{"compound": "chalcopyrite AgAlS₂", "method": "derived from HSE06+D3, and from the study of doping limits (r²SCAN, against HSE06's band edges)", "doping-limit window width [eV]": 2.19}
{"compound": "Ca₂Cu₂Si(100) surface", "space_group": "C2/c, monoclinic", "method": "r2SCAN", "surface energy γ [J/m2]": 0.89}